Computed values

rVV10 run on In1 Sb1 Se1 Te2 (C2/m), +2% uniaxial deformation along [010] finished: energy relative to the unstrained cell = 1.799 meV/atom, uniaxial stress, positive in tension = 0.899 GPa
r2SCAN run on B3As2Sb (Imm2), -2.4% biaxial strain in the (010) plane finished: energy relative to the unstrained cell = 18.50 meV/atom, mean in-plane stress, positive in tension = -8.414 GPa
SevenNet-l3i5 (machine-learned potential) run on Zr2TiPt3GeSi2 (Imm2), +1.5% shear strain between [010] and [001] finished: energy relative to the unstrained cell = 0.520 meV/atom, shear stress = 0.582 GPa
r2SCAN+rVV10 run on Ba1 Sn2 Te4 Tl2 (C2/m), +1.5% uniaxial deformation along [010] finished: energy relative to the unstrained cell = 1.014 meV/atom, uniaxial stress, positive in tension = 0.595 GPa
optB88-vdW run on Cs2Li3At5 (C2/m), +3.6% biaxial strain in the (100) plane finished: energy relative to the unstrained cell = 5.535 meV/atom, mean in-plane stress, positive in tension = 0.538 GPa
MS-B86bl run on Al1 As3 Ga3 P1 (Amm2), biaxially strained by -0.75% in the (001) plane finished: energy relative to the unstrained cell = 0.935 meV/atom, mean in-plane stress, positive in tension = -1.095 GPa
PBEsol run on CuSn4 (Ccce), +2% uniaxial strain along [010] (remark: doubtful) finished: energy relative to the unstrained cell = 2.812 meV/atom
r2SCAN run on Hf1 O2 (Pca21), biaxially strained by +1% in the (100) plane finished: energy relative to the unstrained cell = 3.229 meV/atom, mean in-plane stress, positive in tension = 4.631 GPa
PET-OMat-S (machine-learned potential) run on Al1 B7 N8 (P3m1), biaxially strained by -0.5% in the (0001) plane finished: energy relative to the unstrained cell = 0.932 meV/atom, mean in-plane stress, positive in tension = -4.634 GPa
r2SCAN run on SrClBr (R-3m), +1% biaxial strain in the (11-20) plane, other dimensions held finished: energy relative to the unstrained cell = 1.348 meV/atom, mean in-plane stress, positive in tension = 0.674 GPa
LDA run on rutile GeO2 (P42/mnm), biaxially strained by +2% in the (110) plane, cell otherwise fixed finished: energy relative to the unstrained cell = 14.74 meV/atom, mean in-plane stress, positive in tension = 11.93 GPa
Stillinger-Weber (force field) run on CdZnSe2 (R3m), -2% biaxial strain in the (0001) plane finished: energy relative to the unstrained cell = 8.331 meV/atom, mean in-plane stress, positive in tension = -2.663 GPa
r2SCAN+rVV10+SOC run on Ba2 Lu1 O6 P1 (Fm-3m), biaxially strained by +1.6% in the (001) plane finished: energy relative to the unstrained cell = 6.278 meV/atom, mean in-plane stress, positive in tension = 4.889 GPa
r2SCAN+D3(BJ) run on β-V2O5, +1.2% uniaxial deformation along [100] finished: energy relative to the unstrained cell = 0.832 meV/atom, uniaxial stress, positive in tension = 1.912 GPa
LDA run on ordered WSe1.5Te0.5 (P3m1), biaxially strained by -1.5% in the (0001) plane finished: energy relative to the unstrained cell = 6.888 meV/atom, mean in-plane stress, positive in tension = -3.565 GPa
r2SCAN run on Al1 Ga1 N5 Sc3 (R3m), +3% [0001] uniaxial strain, lateral dimensions fixed finished: energy relative to the unstrained cell = 11.52 meV/atom, uniaxial stress, positive in tension = 9.286 GPa
MACE-MPA-0 (machine-learned potential) run on B19 MoIr, -3% [001] uniaxial strain, lateral dimensions fixed finished: energy relative to the unstrained cell = 26.81 meV/atom, uniaxial stress, positive in tension = -20.18 GPa
r2SCAN run on Al2 Ga1 N4 Sc1 (R3m), biaxially strained by +1.5% in the (0001) plane finished: energy relative to the unstrained cell = 6.314 meV/atom, mean in-plane stress, positive in tension = 5.844 GPa
PBEsol run on scheelite-type BaMoO4 (I41/a), +0.8% uniaxial strain along [100] finished: energy relative to the unstrained cell = 0.165 meV/atom, uniaxial stress, positive in tension = 0.408 GPa
r2SCAN+D3(BJ)-ATM run on O1 Se3 Te1 (P1), biaxially strained by -2% in the (010) plane finished: energy relative to the unstrained cell = 1.524 meV/atom, mean in-plane stress, positive in tension = -0.497 GPa
PET-OMat-S (machine-learned potential) run on InGa2P3 (I-4m2), -1.5% biaxial strain in the (001) plane finished: energy relative to the unstrained cell = 3.590 meV/atom, mean in-plane stress, positive in tension = -1.728 GPa
r2SCAN+rVV10 run on Pb3Zn2Se5 (R3m), -1% biaxial strain in the (0001) plane finished: energy relative to the unstrained cell = 1.371 meV/atom, mean in-plane stress, positive in tension = -0.818 GPa
r2SCAN+rVV10 run on alpha-SnSe (Pnma), +1.6% uniaxial strain along [100], other dimensions held finished: energy relative to the unstrained cell = 1.072 meV/atom, uniaxial stress, positive in tension = 0.765 GPa
r2SCAN+rVV10 run on Li1 O6 Sc1 Sn2 (R3), -2.4% uniaxial deformation along [0001] finished: energy relative to the unstrained cell = 4.001 meV/atom, uniaxial stress, positive in tension = -4.656 GPa